Simulation summary

Crystal; Case; Method; B-Cl distance (bond that the reaction forms) [Å]; B-Cl Mayer bond order (bond that the reaction forms)
association complex formed by NbH2Cl3 and BH3 in the gas phase before they exchange ligands to yield NbH3Cl2 and BH2Cl; singlet state; ωB97X-D3(BJ); 3.38; 0.00